Within r2SCAN meta-GGA, the (001) surface of MgAl3Si6 (space group Pmma) is found to have a surface energy σ of 0.82 J/m².
PtSb2Te5 (space group R-3m, #166) was studied in r2SCAN+rVV10, where its magnetic moment per atom equals 0.00 μ_B/atom.
LiSn4 (space group P-6m2, #187) was studied in r2SCAN meta-GGA, where its calculated band gap equals 0.00 eV.
B6IrW2 (space group Cmcm, #63) was studied in time-dependent r2SCAN, where its energy loss at the strongest EEL peak by time-dependent density functional theory equals 26.4 eV.
HfO6Te2 (space group P21/c, #14) was studied in r2SCAN+rVV10, where its density ρ equals 5.46 g/cm^3 and its energy above the lowest-energy combination of other phases equals 67 meV/atom.
a (110)-oriented AgCu3O2 surface (space group I4132, #214) was studied in r2SCAN+U, where its surface energy σ equals 0.73 J/m².
Within r2SCAN meta-GGA, BiCa (space group P63/mmc, #194) is found to have a V_zz(Bi) of 105.21 10²¹ V/m², a η_Q(Bi) of 0.00 and a highest nuclear quadrupole resonance frequency of ²⁰⁹Bi of 178.9 MHz.
Within r2SCAN meta-GGA, Y6BeI12 (space group R-3) is found to have a volume per atom of 39.1 Å³/atom.
OsPr6Te2 (space group P-62m, #189) was studied in r2SCAN+rVV10, where its enthalpy of formation equals -0.80 eV/atom.
Co2SnTeZr2 (space group I-42d, #122) (temperature: 300) was studied in Boltzmann equation in r2SCAN+rVV10, where its isotropically averaged lattice contribution to the thermal conductivity at 300 K (vdW-corrected r2SCAN) equals 19.4 W/(m·K), its worst-direction phonon thermal conductivity k_ph at 300 K (Boltzmann transport, r2SCAN) equals 17.49 W/(m·K), its ratio of κ_L in the most conductive direction to that in the least conductive at 300 K (Boltzmann transport, r²SCAN) equals 1.17, its r2SCAN Boltzmann-equation mean phonon linewidth relative to frequency at 300 K equals 0.47 % and its relative coherence contribution to the lattice thermal conductivity at 300 K (BTE, r2SCAN) equals 3.84 %.
Within r2SCAN meta-GGA, DyMg7 (space group Cmcm, #63) is found to have a density ρ of 2.91 g/cm^3 and a N(E_F) of 0.521 per eV per atom.
Within r2SCAN meta-GGA, Ge2Y (space group Cmcm, #63) is found to have an intermediate principal plasma energy normalized to the largest of 0.91, a fraction of incident solar radiation absorbed by a flat surface of 41 %, a daylight transmittance at a film thickness of 10 nm of 34 %, a −ε_1/ε_2 at 633 nm of 0.27, a reflectivity at 633 nm of 54 % and a reflectance difference between polarizations at 633 nm of 22 points.
Within r2SCAN+rVV10, Ba8Hf7O24Pt (space group P-3m1, #164) is found to have a volume per atom of 14.7 Å³/atom.
Within r2SCAN with the gap of HSE06, with independent particles, Mg8TiSn7N16 (space group P1) is found to have a 193 nm k value of the film of 1.22 and a Re(ñ) of the film at 193 nm of 2.35.
Within Boltzmann transport with scattering in proportion to the density of states (r2SCAN's bands fitted to HSE06's, with spin-orbit coupling), Si2W (space group C222, #21) is found to have an undoped Seebeck coefficient at 600 K (scattering rate proportional to the DOS) of -27 μV/K, a thermoelectric power for 10²⁰ electrons/cm³ at 600 K assuming a relaxation time inversely proportional to the density of states of -34 μV/K and a p-type Seebeck coefficient S (10²⁰ cm⁻³, 600 K, DOS-proportional scattering) of -10 μV/K.
RhBO3 (space group R-3c) was studied in HSE06 hybrid DFT, where its calculated minimum direct band gap equals 3.28 eV, its calculated E_g^SOC equals 3.19 eV, its density ρ equals 6.03 g/cm^3 and its energy above the lowest-energy combination of other phases equals -57 meV/atom.